First-principles data

HSE06 gives dysprosium borate [C2/c, monoclinic] (remark: 4f levels left out) a calculated smallest direct gap of 7.27 eV.

r2SCAN+U gives Ag3BiNiO6 [C2] a cell volume per atom of 13.7 Å³ per atom.